Simulation summary

Q: What does ωB97M-V//ωB97X-D3(BJ) give for the gas-phase dissociation TiEt⁻ → Ti + C2H5⁻ (remark: not checked against measurements; a ground state's spin is unsure)?
A: The dissociation energy at 0 K is 2.81 eV.

Q: What does ωB97M-V//ωB97X-D3(BJ) give for the gas-phase dissociation ZrCl3(NHMe)⁺ → ZrCl3 + NHMe⁺ (rearranged) (remark: not checked against measurements)?
A: The dissociation energy at 0 K is 0.93 eV.

Q: What does ωB97M-V//ωB97X-D3(BJ) give for the fragmentation of gas-phase Ga(SiCl3)Cl2⁺ to SiCl3⁺ and neutral GaCl2 (remark: not checked against measurements)?
A: The dissociation energy at 0 K is 0.84 eV.

Q: What does ωB97M-V//ωB97X-D3(BJ) give for the gas-phase dissociation Hdmap⁺ → (CH3)2NCH2C(CH3)OH + H⁺ (parent molecule: 1-dimethylamino-2-propanol) (remark: not checked against measurements)?
A: The dissociation energy at 0 K is 9.79 eV.

Q: What does ωB97M-V//ωB97X-D3(BJ) give for the gas-phase dissociation LaCl3(NCMe)⁺ → LaCl3⁺ + MeCN (NCMe: acetonitrile) (remark: not checked against measurements)?
A: The dissociation energy at 0 K is 1.90 eV.

Task: estimate the ωB97M-V//ωB97X-D3(BJ) result for the gas-phase dissociation ZnEt(OH)⁻ → ZnEt + OH⁻ (remark: not checked against measurements; the ion is at best metastable).
Answer: dissociation energy at 0 K 2.38 eV

Task: estimate the ωB97M-V//ωB97X-D3(BJ) result for the gas-phase reaction NiHF⁻ → NiF + H⁻ (remark: not checked against measurements).
Answer: dissociation energy at 0 K 4.03 eV

Q: What does ωB97M-V//ωB97X-D3(BJ) give for ReO(NH2)⁻(g) → Re(NH2)⁻(g) + O(g) (remark: not checked against measurements; a ground state's spin is unsure; a structure keeps a stray imaginary mode)?
A: The dissociation energy at 0 K is 7.34 eV.